Simulation summary

crystal & space group & method & result \\
\hline
ordered La$_{2}$Ga$_{2}$Se$_{0.5}$S$_{0.5}$ & C2/m & HSE06 & calculated energy band gap 0.00 eV \\
Sc4As3Se & Pm-3m & LDA & lowest zone-center optical phonon frequency (negative if imaginary) 107.2 cm^-1 \\
ScInSe$_{2}$ & P6$_{3}$/mmc & MACE-MPA-0 (machine-learned potential) & lowest zone-center optical phonon frequency (negative if imaginary) 31.88 cm^-1 \\
SrCa$_{2}$In$_{3}$Bi$_{6}$ & C2/m & r2SCAN & aggregate compressional wave velocity V$_{P}$ 2.698 km s⁻¹; shear sound speed (polycrystalline) 1.280 km s⁻¹; Θ$_{D}$ (elastic) 137.8 K \\